Formula; Space group; Case; Theory; Remark; Result
RuO₂ (ruthenium(IV) oxide); P4₂/mnm, No. 136; rutile-type, (001)[010] shear, all other stress components relaxed; r²SCAN; -; "length of the most stretched Ru–O bond at 35% shear strain 2.085 angstrom; length of the most stretched Ru–O bond at 35.9% shear strain 2.075 angstrom; length of the most stretched Ru–O bond at 36.8% shear strain 2.056 angstrom; length of the most stretched Ru–O bond at 38.5% shear strain 2.028 angstrom"
m-zirconium dioxide; -; (C_O + Mg_Zr) complex, charge 0, spin 1, on the O site with 3 Zr at a mean 2.09 Å, about C1 symmetry, nucleus: Zr with 6 O at 2.04 to 2.32 Å and 1 C at 2.52 Å, 2.52 Å from the atom with the most spin; r²SCAN on HSE06 geometries; "the isotropic part is numerically unsure by about 3 MHz; the isotropic part lacks core polarization; in a test radical the isotropic part was over 25% off the all-electron value"; a_iso(⁹¹Zr) -26.5 MHz
InAlP₂:Cd (P-4m2, [Cd] = 3.4×10²⁰ cm⁻³, 3.12% of In sites); -; ordered-alloy model, periodic arrangement of neutral dopant atoms, cell size and shape as in the undoped r2SCAN bulk; r²SCAN; the same calculation in HSE06 missed its lab check; SOC-induced change in optical effective mass (undoped host, rigid bands, same hole concentration) 3 %
few-layer WS₂ (N = 6) with AbA BcB CaC BcB CaC AbA stacking; -; stacking notation starts at the bottom, capitals mark anions; r²SCAN+rVV10; not checked against measurements; "avg. ESP at layer 5 atoms minus avg. ESP at layer 4 atoms (bottom-up numbering) -55.2 mV; 2D electron density gained by layer 5 from layer 4 beneath it 1.72 ×10¹² cm⁻²; avg. ESP at layer 6 atoms minus avg. ESP at layer 5 atoms (bottom-up numbering) -60.6 mV; 2D electron density gained by layer 6 from layer 5 beneath it 1.70 ×10¹² cm⁻²"
anatase TiO₂(101) after fluorination to 10.3 F nm⁻²; -; reaction Ti* + 4 F* + 2 NH3(g) → Ti vacancy + TiF4(NH3)2(g) at a top Ti atom (originally bonded to 4 O and 2 F), cell area 1.16 nm²; RPBE//r²SCAN+rVV10; not checked against measurements; overall reaction energy per atom removed 0.42 eV
a single Zr adatom on bare GaN(10-10); -; -; transition-state theory on PBEsol with r²SCAN+rVV10's prefactor; "the same calculation in r2SCAN+rVV10 missed its lab check on barriers; the adatom is metastable, as it's lower once it enters or rearranges the surface; assumes that the spin changes freely along the path"; "k_hop,2 per path, second-easiest direction (T = 25 °C) 2.1e-53 s⁻¹; k_hop,2 per path, second-easiest direction (T = 100 °C) 3.5e-40 s⁻¹; k_hop,2 per path, second-easiest direction (T = 250 °C) 4.1e-25 s⁻¹; k_hop,2 per path, second-easiest direction (T = 400 °C) 9.4e-17 s⁻¹"
Mg_ad on free-standing ML 2H-MoTe₂; -; -; r²SCAN+rVV10; such values missed their lab check; "trap level Et − Ev (+/0) 0.58 eV; trap depth Ec − Et (+/0) 0.59 eV; charge-state transition energy E(+1/0) on the absolute vacuum scale -4.50 eV"
bare GaSb(110); -; etch step NF3(g) → F (on 1 Ga) + NF2 (on 1 Sb) (NF3 breaking its N-F bond), 1.58 nm² cell; r²SCAN+rVV10; -; "fluorine–nitrogen separation in the transition state for the bond that breaks 1.58 angstrom; lower bound on the magnitude of the TS imaginary frequency 312 cm^-1"
H-terminated Ge(100)-(2×1) with one H per dimer atom; -; reaction Ge-H* + AlCl3 → Ge-Cl* + AlHCl2 (ligand's swap with surface hydrogen), surface supercell of 1.28 nm²; r²SCAN+rVV10; not checked against measurements; "pre-reaction adsorption energy, negative when bound -0.87 eV; energy of reaction between isolated reactants and isolated products 0.74 eV; reaction energy from separated reactants to adsorbed products, before desorption -0.33 eV; desorption energy of the gas-phase product 1.07 eV"
AlN(0001) with three NH₂ and one NH₃ per four outermost Al atoms, one on each; -; "C atom (in CO2; bonded to 2 O, and to N of the surface) of reacted CO2 (turned into CH2NO2 (with NH2 from the slab, on Al)), surface coverage 1.00 nm⁻²"; PBEsol ΔSCF on r²SCAN+rVV10 geometries; "its lab check passed, but had no case like this; the slab has an unscreened polarization field; the slab's own field lowers the top's lines by roughly 0.55 eV against the substrate's; other products may be lower; less sure, as electrons probably drifted into a level that the hole pulls down"; C 1s binding energy (referenced to the vacuum level of the adsorbate-free surface, calibrated to one measured line) 293.26 eV
amorphous 3:2:1 indium-gallium-zinc oxide; -; Ga atom (bonded to 4 O at 1.82 to 1.89 Å), defect-free, melt-quenched sample 6; r²SCAN with semicore states; "such values missed their lab check; a learned potential made the glass"; ⁷¹Ga quadrupolar coupling constant C_Q 15.0 MHz
a shorted capacitor of polar (Pca21) Hf0.5Zr0.5O2 (111) between Ir(111) electrodes; -; 6 cation planes thick, ordered alloy, fcc Ir strained to fit the film, abrupt single-domain model, polarization counted from cubic fluorite, with 1/2 O removed for each outermost cation at its top interface, polarized toward the top interface; TASK on r²SCAN+rVV10 geometries; the same calculation in HSE06 missed its lab check; "Φn (P pointing away from the interface) 2.49 eV; electron injection barrier at the electrode to which the polarization points 2.35 eV; φBp at the interface where P points from the electrode into the film 2.82 eV; hole Schottky barrier height with polarization pointing toward the interface 2.96 eV"